{"formula": "Ti(NH)Br adsorbed on the N/Ti-terminated TiN(100) surface", "xc": "rev-vdW-DF2", "internal N-H bond length of the adsorbate [angstrom]": 1.02}
{"formula": "Mo(HI)(NH)I on Mo/N-terminated β-Mo2N(001)", "xc": "rev-vdW-DF2", "remark": "the program warned about an electronic state; some starts fell apart, so it may be short-lived", "internal N-H bond length of the adsorbate [angstrom]": 1.02}
{"formula": "CHNH adsorbed on C54-TiSi2(111) with Si termination", "xc": "rev-vdW-DF2", "internal N-H bond length of the adsorbate [angstrom]": 1.02}
{"formula": "Hf(NH2)I2 adsorbed on the Hf/N-terminated HfN(100) surface", "xc": "rev-vdW-DF2", "internal N-H bond length of the adsorbate [angstrom]": 1.03}
{"formula": "Ta(HCl)(NH2) on N-terminated ε-TaN(10-11)", "xc": "rev-vdW-DF2", "remark": "some starts fell apart, so it may be short-lived", "internal N-H bond length of the adsorbate [angstrom]": 1.02}
{"formula": "CH2CNH on Si-terminated CoSi2(111)", "xc": "rev-vdW-DF2", "internal N-H bond length of the adsorbate [angstrom]": 1.03}
{"formula": "CHNH on Si-terminated NbSi2(10-12)", "xc": "rev-vdW-DF2", "internal N-H bond length of the adsorbate [angstrom]": 1.02}